Simulation summary

Bi$_{2}$Te (space group P4/nmm) | SCAN (remark: doubtful: it includes the strain energy of another functional's geometry) | formation energy 0.19 eV per atom